compound; space group; case; functional; result
Ga3P2As; Cm, No. 8; -; DFT (PBEsol); formation energy from the elements -0.36 eV atom⁻¹
MgZn5O6; P3m1; +3% biaxial strain in the (10-10) plane; PET-OMAD-S (machine-learned potential); volume per atom 12.1 Å³ per atom